| Crystal | Symmetry | Functional | M_tot (noncollinear) [μB per formula unit] |
|---|---|---|---|
| F2 Mn1 | #225 | r²SCAN+U, by a search for non-collinear orders | 0.00 |